Computed values

r2SCAN run on α-P3N5 (C2/c) finished: conduction-band effective mass = 0.96 m_e
r2SCAN run on Pt3CaAs (P4/nmm) finished: atomic volume = 18 Å³ per atom
r2SCAN run on Pd6YCa5 (Cmmm) finished: imaginary part of the interband dielectric function at 3 eV = 5.7, imaginary part of the interband dielectric function at 5 eV = 4.4
r2SCAN run on PtRhFe2 (I4/mmm) finished: maximum spin moment within an atomic sphere = 3.34 μB
r2SCAN run on Sc5Mg4 (I4/mmm) finished: bulk modulus = 48 GPa
r2SCAN run on PdRh2Ta (P4/mmm) finished: tantalum 5d occupation number per atom = 3.7, barycentre of the filled part of the Ta 5d band referenced to the Fermi energy = -3.44 eV, rhodium 4d occupation number per atom = 8.3, barycentre of the filled part of the Rh 4d band referenced to the Fermi energy = -2.91 eV, palladium 4d occupation number per atom = 9.1, barycentre of the filled part of the Pd 4d band referenced to the Fermi energy = -3.86 eV
r²SCAN+rVV10 run on BaCeBeSe4 (P21/m) finished: atomic volume = 26 Å³ per atom
r²SCAN+SOC run on LiTaOsGe (F-43m) finished: VB spin splitting = 0.00 meV, linear spin-splitting coefficient for holes = 0.11 eV Å, conduction-band spin splitting Δc = 6 meV, conduction-band spin-splitting coefficient α = 0.22 eV Å
HSE06 run on Zr2Si2TeS (P4mm) finished: theoretical band-gap energy = 0.0 eV
r²SCAN+U+rVV10 shifted to the HSE06 gap run on MnHgTl2Br6 (P-1) finished: theoretical excess of the optical onset over the energy gap = 0.55 eV, optical absorption edge at 10 μm⁻¹ (direct transitions only) = 3.08 eV, α at 589 nm (direct transitions only) = 0.022 per μm, photovoltaic efficiency limit of a 0.5 μm film from direct optical transitions = 10.2 %
r2SCAN run on NiGe4 (I4/mmm) finished: theoretical band-gap energy = 0.0 eV
r2SCAN run on Mn2RuRh9 (P4/mmm), 99Ru Mössbauer spectrum finished: Ru Mössbauer isomer shift with respect to ruthenium metal = -0.07 mm/s, Ru quadrupole interaction eQV_zz = 0.02 mm/s
r²SCAN+U run on PuCsI6 (P-1) finished: formation energy relative to the convex hull = 142 meV/atom, mass density = 4.82 g/cc
r²SCAN+U+rVV10 run on Ag3MoCl7 (Cm) finished: magnetization M = 0.2 μB/atom
HSE06 run on rock-salt LaSb (Fm-3m) finished: theoretical band-gap energy = 0.0 eV [experiment: band gap 0 eV (NaCl type, a metal, no gap)]
r2SCAN run on InCu4Yb (F-43m) finished: unscreened intraband plasma energy = 4.06 eV, lowest bulk plasmon energy = 9.94 eV, solar-weighted absorptance of an optically thick sample = 40 %, light transmittance τv of a 10 nm layer = 14 %, avg. Im ε_inter for λ from 800 to 2500 nm = 31
r²SCAN+rVV10 run on C11H10N2O5S (P-1) finished: theoretical band-gap energy = 4.4 eV
r2SCAN run on Zn2Sr2O2SeS (P3m1) finished: electron mass m* in the basal (ab) plane = 0.22 m_e, effective mass of electrons along the crystallographic c axis = 0.55 m_e
r²SCAN+rVV10 run on CsNCl (P21/c) finished: atomic volume = 38 Å³ per atom
r2SCAN run on Al2IrSr (Cmcm) (remark: metallic, and in good metals electrons carry most of the heat) finished: bulk modulus divided by modulus of rigidity = 1.69, longitudinal wave speed cL = 4.35 km s⁻¹, S-wave velocity VS = 2.50 km s⁻¹, Debye-averaged speed of sound = 2.78 km s⁻¹, θ_Debye = 294 K, minimal lattice thermal conductivity (k_min) = 0.66 W/m-K
r2SCAN run on PdRh6Mo (P4/mmm) finished: real part of the dielectric function at 633 nm = -25, dielectric loss factor ε″ at 633 nm wavelength = 41
r2SCAN run on ZnY4S2 (Cmcm) finished: R at λ = 450 nm = 39 %, R at λ = 550 nm = 41 %, R at λ = 633 nm = 42 %, R at λ = 650 nm = 44 %
r2SCAN run on AuMg3Y4 (P4/mmm) finished: bulk modulus = 52 GPa
r²SCAN+rVV10 shifted to the HSE06 gap run on Er(OH)2Br (P21/m) (remark: 4f levels left out) finished: optical absorption edge at 1 μm⁻¹ (direct transitions only) = 5.84 eV, theoretical excess of the optical onset over the energy gap = 0.60 eV, optical absorption edge at 10 μm⁻¹ (direct transitions only) = 6.21 eV, α at 589 nm (direct transitions only) = 0.00 per μm, photovoltaic efficiency limit of a 0.5 μm film from direct optical transitions = 0.0 %